Calculated properties

At the r2SCAN+rVV10 level, a loss peak (mostly the O-H stretch of weakly hydrogen-bonded OH bonded to Si; the lower in wavenumber of 2 such) in the infrared difference spectrum (after less before, reacting groups only, field normal to the surface, 20 cm-1 line width) of the step O-H* + Ir(EtCp)(cod) → O-Ir(cod)* + EtCpH (cod = 1,5-cyclooctadiene) on alpha-cristobalite SiO2 (101) surface carrying 4.9 × 10¹⁴ single silanols/cm² (simulation cell of 1.6 nm²) (remark: not checked against measurements; the product may have lower forms) shows an IR int. loss (normalized per cell, height-matched single line) of 18 km/mol.
According to PBEsol ΔSCF on r2SCAN+rVV10 geometries, a surface Zr atom (bonded to 6 O, and to N of the adsorbate; 1.4 Å below the adsorbate-free surface's top heavy atom; one of 2 alike) beside intact adsorbed benzotriazole on bare monoclinic ZrO2(-111) (coverage 0.75 per nm²) (remark: its lab check passed, but had no case like this; its calibration, in a metal, may not carry over; less sure for a transition metal in a compound) has a Zr 3d5/2 binding energy (referenced to the vacuum level of the adsorbate-free surface, calibrated to one measured line) of 186.48 eV.
According to harmonic transition-state theory on RPBE//rev-vdW-DF2, the reaction Hf(MeCp)2(NH3)* → Hf(MeCp)2(NH2)* + H* on Hf/N-terminated HfN(100) has a base-10 logarithm of the forward reaction rate constant in s⁻¹ at 200 °C of 9.4, a base-10 logarithm of the forward reaction rate constant in s⁻¹ at 300 °C of 10.1, a base-10 logarithm of the forward reaction rate constant in s⁻¹ at 400 °C of 10.6 and a log10 of the backward rate constant in site⁻¹ s⁻¹ at 300 °C and unit coverages of -9.6.
According to transition-state theory on rev-vdW-DF2//r2SCAN+rVV10, the etch step (*Si)GeF3 → *SiF + GeF2(g) (GeF2 leaving; once the site has reacted with 2 F2; Ge in place of the reacting Si atom) on dimer-reconstructed Si(100)-(2×1) surface with each dimer atom capped by one F (cell area 1.18 nm²) (remark: r2SCAN+rVV10 missed its lab check on barriers) has a base-10 logarithm of the rate constant over the barrier, in s⁻¹, at 25 °C of -2.5, a base-10 logarithm of the rate constant over the barrier, in s⁻¹, at 250 °C of 4.2 and a base-10 logarithm of the rate constant over the barrier, in s⁻¹, at 600 °C of 7.8.
According to harmonic transition-state theory on optB88-vdW//rev-vdW-DF2, the reaction RhH(PF3)4* → RhH(PF3)3* + PF3* on Rh(111) precovered with 1.9 PF3 per nm² (1.57 nm² cell) (remark: the same calculation in rev-vdW-DF2 missed its lab check on clean surfaces' barriers; may be too fast, as any rise to the separated fragments isn't counted) has a base-10 logarithm of the forward reaction rate constant in s⁻¹ at 200 °C of 12.2, a base-10 logarithm of the forward reaction rate constant in s⁻¹ at 300 °C of 12.3, a base-10 logarithm of the forward reaction rate constant in s⁻¹ at 400 °C of 12.3 and a log10 γ (reaction probability per gas-phase collision with the surface, no blocking by the layer, 300 °C) of 0.0.
At the r2SCAN+rVV10 level, GaN:Ca,Ti (16.7 and 16.7 cat%, respectively), layered hexagonal structure with the layers fixed flat (ε_xx = ε_yy = 0% referred to the wurtzite phase's (0001) plane, one SQS realization, Ga32Ca8Ti8N48) shows a volume/cation of 23.06 Å³, an axial ratio of 1.483 and a mean biaxial stress (tension positive) of -18.1 GPa.
At the rev-vdW-DF2 level, IrF6/IrSi(011) (b < a < c setting, Si-terminated) with 10.2 H/nm² preadsorbed (A = 1.57 nm²) shows a minimum adsorbate–surface F–Si distance of 1.69 Å and a longest Ir–F bond in the adsorbed species of 2.21 Å.
At the RPBE//rev-vdW-DF2 level, the Al(CH3)2Cl adsorbate on the aluminum-terminated (110) face of Al3Ti already covered by 17.1 additional aluminum atoms per square nanometer (A = 1.4 nm²) (remark: the same calculation in rev-vdW-DF2 missed its lab check on clean surfaces) shows an adsorbate binding energy (negative = attractive) of -0.20 eV.
At the LAK on r2SCAN geometries level, Si-substituted rutile GeO2 (P42/mnm) ([Si] = 2.2×10²¹ cm⁻³, 6.25% of Ge sites) (periodic dopants in the neutral charge state, lattice vectors of the r2SCAN-relaxed undoped host, spin-orbit effects omitted) (remark: the same calculation in HSE06 missed its lab check) shows a theoretical change in the gap between the host-like VBM and CBM on doping of -0.006 eV.
According to r2SCAN ΔSCF on r2SCAN+rVV10 geometries, an O atom (in C5H7O2; bonded to C, and to Y of the surface) of reacted acetylacetone (enol) (split into C5H7O2 (on Y) and H (on O)) on bare bixbyite Y2O3(111) (coverage 0.52 per nm²) (remark: not checked against measurements; other products may be lower) has a shift in oxygen 1s binding energy from that of oxygen bonded to carbon in acetylacetone vapor of -0.61 eV, an initial-state part of the O 1s shift (relative to O bonded to C in gaseous Hacac) of 0.74 eV and a final-state part of the O 1s core-level shift relative to O bonded to C in gas-phase Hacac of -1.35 eV.
At the binary-encounter-Bethe (BEB) theory on G0W0 levels//ωB97X-D3(BJ) level, gaseous MoOBr4 (name: tetrabromooxomolybdenum) (remark: not checked against measurements) shows a k_iz (Maxwellian, T_e = 2 eV) of 7.4e-16 m³/s, a k_iz (Maxwellian, T_e = 3 eV) of 6.1e-15 m³/s, a k_iz (Maxwellian, T_e = 5 eV) of 3.8e-14 m³/s and a k_iz (Maxwellian, T_e = 10 eV) of 1.8e-13 m³/s.
According to PBE0-D3(BJ)//ωB97X-D3(BJ), the gas-phase dissociative ionization e⁻ + NbCl4(NEtMe) → NbCl4 + NEtMe⁺ (rearranged) + 2 e⁻ (remark: not checked against measurements) has a thermochemical threshold E_th(0 K) of 7.70 eV.